Calculated properties

At the GGA-PBE level, Sr3CrN3 (space group P6_3/m, hexagonal) shows a volume of 19.8 Å³/atom.

According to GGA-PBEsol, Na2NiAlF7 weberite has a largest spin moment on one atom of 1.649 μB. Experimentally, Na2NiAlF7 (phase not stated) has an ordered moment of 1.1 μB (for Ni, 4.2 K, neutron diffraction).